[DFT-r2SCAN] CaMgGe₄O₁₀ [P1]: mean bond length at the Mg site for 8-fold coordination = 2.425 Å